According to r2SCAN on HSE06 geometries, Ge on Al's site next to Si on Al's site in wurtzite AlN [P63mc] (charge -1, spin 1/2, about Cs symmetry, nucleus: N with 3 Al at 1.83 to 1.87 Å and 1 Ge at 2.03 Å, 2.03 Å from the atom with the most spin, mean of 2 alike) (remark: this charge is never the stable one) has a quadrupole coupling eQVzz/h of ¹⁴N of 1.01 MHz and a net spin on the atom (in its Voronoi cell) of 0.046 electrons.

According to r2SCAN on HSE06 geometries, Mg on B's site next to interstitial H in BN [F-43m] (charge -1, spin 1/2, about C3v symmetry, nucleus: N with 4 B at 1.54 to 1.57 Å, 3.17 Å from the atom with the most spin, mean of 3 alike) (remark: this charge is never the stable one) has a quadrupole coupling eQVzz/h of ¹⁴N of -0.53 MHz and a net spin on the atom (in its Voronoi cell) of 0.009 electrons.

According to r2SCAN on HSE06 geometries, the Ca-Ca pair (Ca_Ga–Ca_Ga) in wurtzite GaN (charge -1, spin 1/2, about Cs symmetry, nucleus: N with 2 Ga at 1.91 Å and 2 Ca at 2.24 to 2.29 Å, with the most spin) has a quadrupole coupling eQVzz/h of ¹⁴N of 4.73 MHz and a net spin on the atom (in its Voronoi cell) of 0.762 electrons.